Computed values

According to optB88-vdW, rock-salt SiC (Fm-3m) (remark: doubtful: it includes the strain energy of another functional's geometry) has an energy relative to the R3m structure of 831.8 meV/atom.